compound, symmetry, method, result
monoclinic Ge₂BiSbTe₅, No. 8, DFT (r2SCAN), atomic volume 32.7 Å^3/atom
tetragonal Ba₂SrCaCd, No. 123, DFT-PBEsol, resistivity–mean free path product in the basal plane 33.08 10⁻¹⁶ Ω m²; out-of-plane (c-axis) ρλ product 34.92 10⁻¹⁶ Ω m²; Poisson's ratio (Hill) 0.318; isotropic aggregate VP 2.638 km/s; transverse elastic wave velocity in the polycrystal 1.363 km/s; Debye characteristic temperature from elastic data 121.7 K